DFT results

With HISS, we obtain for the V_Bi^× defect in intermetallic Ti6PdBi (Pm-3) (supercell of 32 atoms) a DOS within ~0.4 eV of EF of 0.763 states/eV per atom.
With rVV10, we obtain for the Pd_Ta defect (site 2 of 2) in 4H(b)-TaSe2 (1 in every 12 substituted) a DOS within ~0.4 eV of EF of 0.616 states/eV per atom.
Calculations on NiAg6Zn (P4/mmm) with mBEEF yield a DOS within ~0.4 eV of EF of 0.390 states/eV per atom.
Calculations on Hf substituting for Y in Y2CoIn8 (Cmmm) (1 in 6) with DFT-r2SCAN yield a DOS within ~0.4 eV of EF of 0.387 states/eV per atom.
With DFT-HSE06, we obtain for a neutral Ti interstitial in Ti3InN2 (P63/mmc) (48-atom cell) a DOS within ~0.4 eV of EF of 0.396 states/eV per atom.
With DFT-r2SCAN, we obtain for Ag substituting for Rh (site 2 of 2) in Ir5Rh3 (P4/mmm) (8.33% Ag) a DOS within ~0.4 eV of EF of 1.073 states/eV per atom.
With OFR2, we obtain for Bi substituting for Sn in HfTaSn2S8 (C2/m) (1 in 4) a DOS within ~0.4 eV of EF of 0.310 states/eV per atom.
With r²SCAN+rVV10+SOC, we obtain for the Mn_Ti defect in intermetallic Ti6Rh7Al16 (Fm-3m) (1 in every 6 substituted) a DOS within ~0.4 eV of EF of 0.387 states/eV per atom.
With DFT-r2SCAN, we obtain for the V_Sr^× defect (14-fold site) in intermetallic Ba4Sr5Ir (I4/mmm) (supercell of 30 atoms) a DOS within ~0.4 eV of EF of 1.163 states/eV per atom.
Calculations on strontium copper oxide (SrCu2O3) (Cmmm) with HISS yield a DOS within ~0.4 eV of EF of 0.228 states/eV per atom.
With DFT-PBEsol, we obtain for the Vac_Pd^× defect (site 1 of 5) in intermetallic ScVPd14 (P4/mmm) (supercell of 32 atoms) a DOS within ~0.4 eV of EF of 1.169 states/eV per atom, a spin polarisation near the Fermi level of 7.17 %, a total magnetic moment per cell of 1.655 μB and a maximum atom-resolved spin moment of 0.784 μB.
With rVV10, we obtain for Ni3GeTe2 (P63/mmc) a DOS within ~0.4 eV of EF of 0.630 states/eV per atom, a polycrystalline shear modulus in the Voigt-Reuss-Hill approximation of 20.63 GPa, a Hill Young's modulus EH of 55.14 GPa, a C11 of 128.1 GPa, a C12 of 87.70 GPa and a C13 of 23.36 GPa.
With DFT-HSE06, we obtain for the In_Ti defect in intermetallic Ti2Ag (I4/mmm) (1 in every 18 substituted) a DOS within ~0.4 eV of EF of 0.430 states/eV per atom.
Calculations on a neutral Te vacancy (site 2 of 2) in Ta2WSe4Te2 (P3m1) (36-atom cell) with BEEF-vdW (remark: doubtful: the cells may differ in a second way, such as a distortion that only some of them made, so their differences needn't come from the stated change) yield a DOS within ~0.4 eV of EF of 0.509 states/eV per atom.
With DFT-r2SCAN, we obtain for the V_Ca^× defect in intermetallic SrCa2Pd2 (P4/mbm) (supercell of 30 atoms) a DOS within ~0.4 eV of EF of 0.443 states/eV per atom.
Calculations on the Ni_Pt defect (next to 12 Pt) in intermetallic Pt7Cu (Fm-3m) (1 in every 28 substituted) with r²SCAN+rVV10 yield a DOS within ~0.4 eV of EF of 1.113 states/eV per atom.
Calculations on intermetallic Ti3MnFe2 (P4/mmm) with optB88-vdW yield a DOS within ~0.4 eV of EF of 0.692 states/eV per atom and a maximum atom-resolved spin moment of 0.001 μB.
With DFT (LDA), we obtain for intermetallic Sc8Hf2Zr (P-1) a DOS within ~0.4 eV of EF of 1.607 states/eV per atom.
Calculations on A15 V3Ir (Pm-3n) with DFT-PBEsol yield a DOS within ~0.4 eV of EF of 0.804 states/eV per atom.
Calculations on As substituting for Se (site 1 of 3) in NbSn2S3Se3 (P3m1) (1 in 12) with optB88-vdW yield a DOS within ~0.4 eV of EF of 0.246 states/eV per atom.
Calculations on vanadium substituting for arsenic in Cu3AsS4 (P-43m) (1 in every 4 substituted) with optB88-vdW (remark: doubtful: the average over energy may be far from the value at the Fermi level itself, and can even change the other way) yield a DOS within ~0.4 eV of EF of 0.397 states/eV per atom.
Calculations on Ta substituting for Nb in a sheet of NbAsSe5 (1 in 4) with TM yield a DOS within ~0.4 eV of EF of 0.344 states/eV per atom.
Calculations on the Co_Ni^× defect (next to 4 Co, 4 Ni and 4 Pt) in intermetallic CoPt2Ni2 (I4mm) (supercell of 25 atoms) with DFT-PBEsol yield a DOS within ~0.4 eV of EF of 1.294 states/eV per atom, a spin polarisation near the Fermi level of -44.82 %, a total magnetic moment per cell of 19.75 μB and a maximum atom-resolved spin moment of 1.882 μB.
With DFT-HSE06, we obtain for a neutral N interstitial in cubic Laves phase LaAl2 (Fd-3m) (24-atom cell) a DOS within ~0.4 eV of EF of 0.434 states/eV per atom.
With optB88-vdW, we obtain for the Si_Sb defect (next to 3 Ag) in barium silver gold antimonide (Ba2AgAuSb2) (P-6m2) (1 in every 8 substituted) a DOS within ~0.4 eV of EF of 0.262 states/eV per atom.
With BEEF-vdW, we obtain for intermetallic YTiNbIr2 (I-4m2) a DOS within ~0.4 eV of EF of 0.698 states/eV per atom.
Experimentally, Fe3Al (Fm-3m) has an ordered moment of 1.46 μB (D03, for Fe, Fe1 site). Calculations on Fe3Al (Fm-3m) with WC yield a DOS within ~0.4 eV of EF of 1.049 states/eV per atom, a spin polarisation near the Fermi level of -31.25 % and a maximum atom-resolved spin moment of 2.341 μB.
Calculations on hafnium titanium nitride (HfTi2N3) (P-1) with r²SCAN+SOC yield a DOS within ~0.4 eV of EF of 0.410 states/eV per atom.
With r²SCAN+SOC, we obtain for the Ti_Mo^× defect (site 4 of 4) in intermetallic TiMo7 (P4/mmm) (supercell of 32 atoms) a DOS within ~0.4 eV of EF of 0.559 states/eV per atom.
Calculations on a neutral Pt vacancy in VRuCoPt (Pmmm) (32-atom cell) with r²SCAN+SOC yield a DOS within ~0.4 eV of EF of 0.842 states/eV per atom.
With DFT-HSE06, we obtain for hafnium zirconium tantalum selenide (HfZr2TaSe8) (P2/m) a DOS within ~0.4 eV of EF of 0.237 states/eV per atom.
With DFT-r2SCAN, we obtain for the Ge_Ni^× defect in yttrium nickel germanide (Y2NiGe3) (P6/mmm) (supercell of 24 atoms) a DOS within ~0.4 eV of EF of 0.338 states/eV per atom.